With ωB97X-D3(BJ), we obtain for the reactant complex of the gas-phase reaction Mo(MeCp)(CO)(NO) + Si(NH2)4 → MoH(NHSi(NH2)3)(MeCp)(CO)(NO) (singlet; second reactant: a molecular model of an amino group; surface modeled: silicon nitride) a r(H–N) of the scissile bond of 1.02 Å, a H-N Mayer bond order (bond broken by the reaction) of 0.91, a distance between the Mo and H atoms that become bonded in the reaction of 2.74 Å, a Mayer bond order of the Mo–H bond formed in the reaction of 0.03, a distance between the Mo and N atoms that become bonded in the reaction of 2.26 Å and a Mayer bond order of the Mo–N bond formed in the reaction of 0.44.
With ωB97M-V//ωB97X-D3(BJ), we obtain for the gas-phase dissociation Si(NMe2)(OH)⁺ → Si(NMe2) + OH⁺ (remark: not checked against measurements) an E_diss at 0 K of 9.87 eV.